Calculated properties

GGA-PBEsol run on YMnFeGe₂, thin film exposing the (100) face, ~8 Å thick, outermost Mn replaced by Cr finished: mean density of states in a window of roughly ±0.2 eV centred on E_F = 0.705 states/eV per atom, spin polarization near the Fermi level = -27.64 %, maximum local spin moment = 2.667 μ_B
r²SCAN+rVV10 run on FeCo₃Pd₂ (space group P3̄m1), (101̄0)-oriented surface, t_film = 4.5 Å (remark: doubtful: it includes the strain energy of another functional's geometry) finished: specific surface energy = 2.20 J/m2